Calculated properties

compound, case, theory, remark, stable charge state q at E_F = E_V (amorphous InGa3Zn2O8) [e]
"V_O with NH added, near the amorphous HfO2/amorphous InGa3Zn2O8 interface", 0.2 Å into the a-HfO2 from interface 1, HISS, one site in one model; shallow levels aren't counted; the passivant doesn't stay bonded at the defect; includes a wider rearrangement of the stack; a more oxidized form may be more stable, 6